PBEsol gives ZnPbSn₂P₃Sb (space group P1, triclinic) ((100)-plane biaxial strain: +0.5%) a cell volume per atom of 26.8 A^3/atom.

In the lab, HfSi (Pnma) shows a formation enthalpy of -34 kcal/mol (298 K, listed as formation energy). r²SCAN predicts that FeB-type HfSi has a ΔEf of -0.86 eV per atom.

r²SCAN+D3(BJ)-ATM gives ordered In₀.₇₅Ga₀.₂₅Bi (space group I4̄2m, tetragonal) a ΔEf of -0.04 eV per atom.

rev-vdW-DF2 gives LaLuSe₂F₂ (space group Amm2, orthorhombic) (remark: doubtful: it includes the strain energy of another functional's geometry) a ΔE_mix vs. Cmcm LuSeF and Cmcm LaSeF of 37.68 meV atom⁻¹.